At the rev-vdW-DF2 level, the (10-10) facet of palladium silicide (P-62m) (outer planes as cut: Pd/Pd2Si/Pd/Si at depths of 0.0/1.5/3.0/3.4 Å) (remark: not checked against measurements) shows a surface energy γ (at mid-range chemical potentials) of 1.89 J/m^2, a surface energy γ (Si-poor limit) of 1.67 J/m^2 and a surface energy γ (Si-rich limit) of 2.11 J/m^2.
At the LAK + defect scattering theory level, Va_Rh in rhodium silicide (P213) (remark: not checked against measurements; only the initial slope, as a whole at.% may add far less) shows a residual resistivity per atomic percent in the dilute limit of 106 μΩ cm per at.%.
At the rev-vdW-DF2 level, the reaction Mo((CH3)3CN)2Cl2* + Al(CH3)3* → Mo((CH3)3CN)2Cl* + Al(CH3)3Cl* on Mo(110) (remark: this method missed its lab check; only an estimate, as no saddle converged; the top lies below the separated reactants or products) shows a transition-state energy relative to the separately adsorbed reactants of 0.85 eV.
At the transition-state theory on r2SCAN+rVV10 level, the ligand transfer F* + BBr3 → Br* + BFBr2, which hands Br to a top Zn atom (originally bonded to 4 F and 1 O) on fluorinated wz-ZnO(10-10), 11.9 F nm⁻² (periodic surface cell, 1.34 nm² in area) (remark: this method missed its lab check on barriers; a barrierless path may exist; a higher saddle may lie on the way; much of the barrier may be the way back from a partly reacted state; the barrier may be largely the molecule's release from another site; the surface is metastable, as it has a lower form) shows a log10 of the unimolecular rate constant in s⁻¹ at 150 °C, adsorbed state to transition state of 6.3, a log10 of the unimolecular rate constant in s⁻¹ at 250 °C, adsorbed state to transition state of 7.8 and a log10 of the unimolecular rate constant in s⁻¹ at 350 °C, adsorbed state to transition state of 8.8.